Computed values

Compound  Symmetry  Method  Mean Hf Bader volume [Å³]  Mean Mn Bader volume [Å³]
HfMn intermetallic  Fd-3m  r2SCAN  18.3  16.8